Computed values

At the PBEsol level, Zr3TaSi2 [Fmm2] shows a N(E) within ~0.4 eV of EF of 0.464 states/eV per atom.
According to PBEsol, Hf3Zr3ZnBi2 [No. 157] has a N(E) within ~0.4 eV of EF of 0.619 states/eV per atom.
At the PBEsol level, a neutral lanthanum vacancy in CaLa2In9 [No. 123] (24-atom cell) shows a N(E) within ~0.4 eV of EF of 0.542 states/eV per atom.
According to HSEsol, antimony at the tellurium position (site 5 of 5) in Zr4SnSe5Te5 [No. 156] (1 in 15) has a N(E) within ~0.4 eV of EF of 0.172 states/eV per atom.
According to r2SCAN, FeCoSn2 [No. 123] has a N(E) within ~0.4 eV of EF of 0.700 states/eV per atom, a spin polarization ratio near the Fermi energy of -46.57 % and a maximum spin magnetic moment on a single atom of 1.760 Bohr magnetons.
According to PBEsol, Er substituting for Sr in infinite-layer SrCuO2 [P4/mmm] (1 in 8) has a N(E) within ~0.4 eV of EF of 0.267 states/eV per atom, a spin polarization ratio near the Fermi energy of -38.16 %, a total spin magnetic moment of the cell of 3.06 Bohr magnetons and a maximum spin magnetic moment on a single atom of 2.801 Bohr magnetons.
At the OFR2 level, a neutral magnesium vacancy in MgPt2In [No. 139] (32-atom cell) shows a N(E) within ~0.4 eV of EF of 0.282 states/eV per atom.
At the r2SCAN+rVV10 level, Pd3Al [No. 221] shows a N(E) within ~0.4 eV of EF of 0.695 states/eV per atom.
At the SOGGA level, a neutral C vacancy (site 3 of 8) in TaSiC2 [R3m] (48-atom cell) shows a N(E) within ~0.4 eV of EF of 0.316 states/eV per atom.
According to r2SCAN+D3(BJ), As substituting for S (site 4 of 4) in V2TaMoS8 [Pmm2] (1 in 16) has a N(E) within ~0.4 eV of EF of 0.340 states/eV per atom, a spin polarization ratio near the Fermi energy of 10.65 %, a total spin magnetic moment of the cell of 2.928 Bohr magnetons and a maximum spin magnetic moment on a single atom of 1.105 Bohr magnetons.
According to OFR2, Au substituting for Co (site 2 of 2) in Co2Si [Pnma] (1 in 16) has a N(E) within ~0.4 eV of EF of 0.730 states/eV per atom, a spin polarization ratio near the Fermi energy of -19.09 %, a total spin magnetic moment of the cell of 9.33 Bohr magnetons and a maximum spin magnetic moment on a single atom of 0.941 Bohr magnetons.
According to LDA, a neutral Se vacancy in a sheet of Nb3Se2 (45-atom cell) has a N(E) within ~0.4 eV of EF of 0.492 states/eV per atom.